First-principles data

Experiment gives undoped Ca2SnO4 (Pbam) a band gap of 5.05 eV. With HSE06, we obtain for a vanadium atom occupying a Ca lattice site in Ca₂SnO₄ in Pbam (1 of 8 replaced) a calculated width of the largest electronic gap close to EF of 2.590 eV, a calculated HOMO-LUMO energy gap ΔEHL of 1.615 eV, a M_tot per cell of 3 Bohr magnetons and a largest single-site spin moment (m_max) of 2.421 Bohr magnetons. With PBEsol, we obtain for a Cl atom occupying a S lattice site (site 3 of 3) in AgHg₂BS₄ in Pmn2₁ (1 of 16 replaced) a calculated width of the largest electronic gap close to EF of 0.670 eV and a calculated HOMO-LUMO energy gap ΔEHL of 0.000 eV. Calculations on a Te atom occupying a Se lattice site in Cd₄AsSe₂I in I4̄2m (1 of 8 replaced) with DSH yield a calculated width of the largest electronic gap close to EF of 1.566 eV and a calculated HOMO-LUMO energy gap ΔEHL of 1.566 eV. Experiment gives undoped Mg2SiO4 (forsterite, Pnma) a band gap of 8.7 eV (300 K, normal-incidence specular reflectance). With DD-RSH-CAM, we obtain for a Se atom occupying an O lattice site in gamma-Mg₂SiO₄ (1 of 16 replaced) a calculated width of the largest electronic gap close to EF of 5.431 eV and a calculated HOMO-LUMO energy gap ΔEHL of 5.431 eV. Calculations on a Cl atom occupying a Br lattice site in FrMnBr₃ in P6₃/mmc (1 of 18 replaced) with DD-r²SCANH (remark: not the ground state) yield a calculated width of the largest electronic gap close to EF of 5.625 eV, a calculated HOMO-LUMO energy gap ΔEHL of 5.625 eV, a M_tot per cell of 30 Bohr magnetons and a largest single-site spin moment (m_max) of 4.602 Bohr magnetons. Calculations on a neutral Ru-on-Te antisite defect in RuSeTe in P2₁3 (simulation box of 24 atoms) with DD-RSH-CAM yield a calculated width of the largest electronic gap close to EF of 1.170 eV, a calculated HOMO-LUMO energy gap ΔEHL of 1.170 eV, a M_tot per cell of 2 Bohr magnetons and a largest single-site spin moment (m_max) of 1.712 Bohr magnetons. With evGW0@r²SCAN, we obtain for RbBeCl₃ in C2/m a calculated width of the largest electronic gap close to EF of 8.690 eV and a calculated HOMO-LUMO energy gap ΔEHL of 8.690 eV. Calculations on CsHgAlF₆ in P312 with DD-RSH-CAM yield a calculated width of the largest electronic gap close to EF of 9.617 eV and a calculated HOMO-LUMO energy gap ΔEHL of 9.617 eV. Calculations on a Zn atom occupying a Cd lattice site (site 1 of 2) in MgCd₃Te₄ in I4̄2m (1 of 12 replaced) with PBE0 yield a calculated width of the largest electronic gap close to EF of 2.548 eV and a calculated HOMO-LUMO energy gap ΔEHL of 2.548 eV. With PBEsol0, we obtain for Ba₂HgO₂Br₂ in C2/m a calculated width of the largest electronic gap close to EF of 5.682 eV and a calculated HOMO-LUMO energy gap ΔEHL of 5.682 eV. With HSE06, we obtain for a S atom occupying a Se lattice site in Ba₂SeTe in Pmmn (1 of 8 replaced) a calculated width of the largest electronic gap close to EF of 2.393 eV and a calculated HOMO-LUMO energy gap ΔEHL of 2.393 eV. With r²SCANh, we obtain for a neutral Ga-on-Li antisite in LiZn2GaSe4 in I-42m (40-atom cell) a calculated width of the largest electronic gap close to EF of 1.563 eV and a calculated HOMO-LUMO energy gap ΔEHL of 1.167 eV. In the lab, undoped AgAlTe2 (chalcopyrite, I-42d) shows a band gap of 2.2 eV. With HSE06, we obtain for a vanadium atom occupying an Al lattice site in AgAlTe₂ in I4̄2d (1 of 8 replaced) a calculated width of the largest electronic gap close to EF of 1.648 eV, a calculated HOMO-LUMO energy gap ΔEHL of 1.648 eV, a M_tot per cell of 2 Bohr magnetons and a largest single-site spin moment (m_max) of 2.123 Bohr magnetons. With r2SCAN, we obtain for a neutral S vacancy (next to 4 Cd) in Cd₃ZnS₂Te₂ in Pmm2 (simulation box of 32 atoms) a calculated width of the largest electronic gap close to EF of 1.471 eV and a calculated HOMO-LUMO energy gap ΔEHL of 1.471 eV. With HSE06, we obtain for an Al atom occupying a Pb lattice site in PbCdSn₂Se₄ in P1̄ (1 of 4 replaced) a calculated width of the largest electronic gap close to EF of 0.974 eV and a calculated HOMO-LUMO energy gap ΔEHL of 0.000 eV. Calculations on RaB₂PbO₆ in R3̄ with HSE06 yield a calculated width of the largest electronic gap close to EF of 3.582 eV and a calculated HOMO-LUMO energy gap ΔEHL of 3.582 eV.